Simulation summary

With MGGAC, we obtain for Zn2SeTe in Cm a CBM effective mass of 0.19 m_e.

With LDA, we obtain for MgHgZnSe3 in Imm2 a CBM effective mass of 0.08 m_e.

With PBEsol, we obtain for Cd6ZnS2Se5 in R3m, #160 a CBM effective mass of 0.07 m_e.

With r2SCAN, we obtain for MgIn2HfO6 in R-3, #148 (-0.5% uniaxial strain along [1-100]) a CBM effective mass of 0.35 m_e.

With PBEsol, we obtain for KAu2P in I-42d, #122 a CBM effective mass of 0.11 m_e.

With optB88-vdW, we obtain for C2H6Br5SeTa in Cmc21, #36 (+1.6% biaxial strain in the (100) plane) (remark: doubtful) a CBM effective mass of 4.08 m_e.

With PBEsol, we obtain for Rb2MoOCl5 in I4mm, #107 (remark: doubtful) a CBM effective mass of 1.68 m_e.

Calculations on Cd3Zn2Se2Te3 in R3m (+4.5% shear strain between [1-100] and [0001]) with WC yield a CBM effective mass of 0.06 m_e.

Calculations on Pb3SnTi2O9 in P4/mmm, #123 (at 1.5 GPa) with r2SCAN yield a CBM effective mass of 0.75 m_e.

With PBEsol, we obtain for Rb4CuAu3O8 in Cm, #8 a CBM effective mass of 2.39 m_e.

With HSE06, we obtain for AuScO2 in R-3m, #166 a CBM effective mass of 0.38 m_e.

With TASK, we obtain for NaLi3O4 in P-1 (P-1 order with 56% unlike pairs) a CBM effective mass of 1.31 m_e.

Calculations on Ga5Al3Te3Se5 in P3m1, #156 (+1.2% shear strain between [11-20] and [1-100]) with r2SCAN+D3(BJ) (remark: doubtful) yield a CBM effective mass of 0.51 m_e.

With r2SCAN+D4, we obtain for C8H7BrO2 in P-1, #2 (at 8 GPa) a CBM effective mass of 3.27 m_e.

With PBEsol, we obtain for SbGa3S4Te2 in Cm, #8 a CBM effective mass of 0.79 m_e.

Calculations on MgSnSeTe in P63mc, #186 with rev-vdW-DF2 yield a CBM effective mass of 0.33 m_e.

With PBEsol, we obtain for Ca3Y2MoO9 in P-3m1, #164 (remark: doubtful) a CBM effective mass of 0.83 m_e.

With vdW-DF2, we obtain for CrGaF6 in P-3, #147 (remark: doubtful) a CBM effective mass of 5.10 m_e.

Calculations on MgY2SiN4 in I-42m, #121 with WC yield a CBM effective mass of 0.30 m_e.

Calculations on SrPbZn2O2S2 in P3m1 with rev-vdW-DF2 yield a CBM effective mass of 0.28 m_e.

Experimentally, Ar (solid, Fm-3m) has an electron mass of 0.45 m_e (from Wannier series of CH3I impurity, impurity exciton spectra). With r2SCAN+D3(BJ), we obtain for body-centered cubic Ar a CBM effective mass of 0.57 m_e.

Calculations on Pb2BeCd3Se6 in P3m1 with PBEsol yield a CBM effective mass of 0.60 m_e.

With MN15-L, we obtain for SrPbHf2O6 in Imm2 (remark: doubtful) a CBM effective mass of 0.47 m_e.

Calculations on Ac2OH4 in R-3m, #166 with TM yield a CBM effective mass of 1.28 m_e.

With rSCAN, we obtain for tetragonal SiS2 (at 3 GPa) a CBM effective mass of 0.44 m_e.

With r2SCAN-L, we obtain for GaAl2S3 in C2/m, #12 a CBM effective mass of 0.82 m_e.

Calculations on MnNiCl6 in P-31m with HLE16 yield a CBM effective mass of 2.20 m_e.

Calculations on rhombohedral Al4C3 with r2SCAN yield a CBM effective mass of 0.35 m_e.

With r2SCAN, we obtain for CaLa2SiO6 in R-3, #148 a CBM effective mass of 2.86 m_e.

Calculations on Ba2Ca2PBiS in I4mm, #107 with PBEsol yield a CBM effective mass of 0.16 m_e.

As measured, unstrained KTaO3 (perovskite, Pm-3m) has an electron mass of 0.8 m_e (density-of-states, Seebeck coefficient). With GLLB-SC, we obtain for KTaO3 in Pm-3m, #221 (+1% biaxial strain in the (110) plane) a CBM effective mass of 0.53 m_e.

With r2SCAN+rVV10, we obtain for alpha-tetrathiafulvalene (C6H4S4) in P21/c, #14 (at 1.5 GPa) (remark: doubtful) a CBM effective mass of 1.15 m_e.